| Crystal | Space group | Case | Functional | Remark | Result |
|---|---|---|---|---|---|
| Sr<sub>5</sub>Nb<sub>4</sub>O<sub>15</sub> | P-3c1, trigonal | - | Boltzmann equation in r2SCAN | - | off-diagonal fraction κ<sub>OD</sub>/κ<sub>L</sub> at room temperature (BTE, r2SCAN) 37.85 %; average frequency-normalised phonon broadening at room temperature at the r2SCAN level 3.7 % |
| CuNbO3F | P-1 | temperature: 300, mass of: Cu, mass: 200.0 | Boltzmann equation in the hybrid HSE06, with Cu's mass set to 200 | without scattering by spins | orientationally averaged κ<sub>ph</sub> at room temperature from the BTE with HSE06 force constants and an artificial mass for one element 6.15 W/(m K); phonon thermal conductivity κ<sub>ph</sub> in the best heat-conducting direction at room temperature from HSE06 Boltzmann transport, with the mass of one atomic species altered 7.89 W/(m K); lattice thermal conductivity along the least conductive direction at room temperature (BTE, HSE06, atomic mass of one element changed) 3.32 W/(m K); κ<sub>ph</sub> along the most conductive direction divided by κ<sub>ph</sub> along the least conductive at room temperature (Peierls–Boltzmann equation, HSE06, one element's mass artificially changed) 2.37; HSE06-BTE mean phonon thermal conductivity κ<sub>ph</sub> at room temperature with no isotope disorder and the mass of one element substituted 6.20 W/(m K); a-axis lattice thermal conductivity at room temperature (BTE, HSE06, atomic mass of one element modified) 6.36 W/(m K) |
| Mg2In2Te5 | P-3m1 | - | r2SCAN+rVV10 | - | calculated density 5.24 g/cm^3; energy relative to the most stable decomposition products 20 meV atom⁻¹; cohesive energy 3.06 eV per atom |
| Ag<sub>2</sub>GaBS<sub>4</sub> | I-4, tetragonal | - | derived from AMSET without the carriers' screening of phonons (r2SCAN's bands fitted to HSE06's, with spin-orbit coupling), and from the phonons' Boltzmann equation (r2SCAN) | - | figure of merit zT at 600 K and optimal hole doping, with κ<sub>l</sub> scaled from its 300 K value 0.91 |
| YThAs2 | I41/amd | (100) surface | r2SCAN+rVV10 | - | vacuum work function 3.09 eV |
| InSiSe3 | P-31m | - | perturbation theory (r2SCAN) | - | high-frequency dielectric constant used as input to AMSET 7.7 |
| YZrSn | I4/mmm, tetragonal | - | r2SCAN, from the Fermi surface | - | average unscreened plasma frequency 2.81 eV |
| Sr<sub>3</sub>Rh<sub>2</sub>O<sub>7</sub> | I4/mmm, tetragonal | - | r2SCAN, from the optical spectrum | - | free-carrier plasma energy 2.99 eV |
| monoclinic Cu<sub>2</sub>SiS<sub>3</sub> | Cc, monoclinic | - | derived from AMSET without the carriers' screening of phonons (r2SCAN's bands fitted to HSE06's, with spin-orbit coupling), and from the phonons' Boltzmann equation (r2SCAN) | - | maximum n-type thermoelectric figure of merit at 600 K (κ<sub>L</sub> scaled from 300 K) 0.152 |
| Fe<sub>6</sub>Ga<sub>5</sub> | C2/m, monoclinic | - | r²SCAN | - | mean atomic volume 13.2 Å³/atom |
| BaInAs | Pnma, orthorhombic | - | r2SCAN+rVV10 | - | magnetic moment per atom 0.00 μB/atom |
| Cu<sub>2</sub>InGaO<sub>4</sub> | P-3m1, trigonal | - | r²SCAN | - | E<sub>f</sub> -1.36 eV per atom |